Calculated properties

ωB97M-V//ωB97X-D3(BJ) run on gas-phase dissociation MoCpH(CO)2⁺ → MoCpH(CO) + CO⁺ (remark: not checked against measurements) finished: E_diss at 0 K = 9.08 eV
PBEsol ΔSCF on r2SCAN+rVV10 geometries run on am-SiO₂ with a surface OH concentration of 4.1 per nm², C atom (in C2H6HfO2; bonded to 3 H and O; 0.9 Å above the adsorbate-free surface's top heavy atom) of the adsorbed product of the step O-H* + O-Hf(OMe)3* → (O)2Hf(OMe)2* + MeOH (earlier: Hf(OMe)4 monomer binds at O-H and loses OMe as MeOH), adsorption density 0.69 nm⁻² (remark: its lab check passed, but had no case like this; one small patch, and a learned potential made the glass; the surface is metastable, as it has a lower form; the product may have lower forms) finished: C 1s XPS peak position on a binding-energy scale zeroed at the adsorbate-free surface's vacuum level and calibrated with one measured line = 292.49 eV